DFT results

At the r2SCAN level, tetragonal La5AuIn4 (P4/mmm) shows a Fermi-level density of states of 0.73 per eV per atom.
According to r2SCAN, orthorhombic ScCm2TaO7 (Imma) has a number of electrons in occupied 3d states per Sc atom of 1.1, a normalized first moment of the occupied Sc 3d projected density of states about the VBM of -3.13 eV, a number of electrons in occupied 6d states per curium atom of 1.1, an ε_6d − E_VBM (Cm, occupied states) of -3.65 eV, a number of electrons in occupied 5f states per curium atom of 7.1 and an ε_5f − E_VBM (Cm, occupied states) of -1.30 eV.
According to r2SCAN, hexagonal ScHfPt4Ga2 (P-6m2) has a real part ε_1 of the complex permittivity for 633 nm light of 3.7 and a dielectric loss factor ε″ at 633 nm wavelength of 14.
According to r²SCAN+rVV10, C14H12N2O4S (P21) has an atomic volume of 9.9 Å3/atom.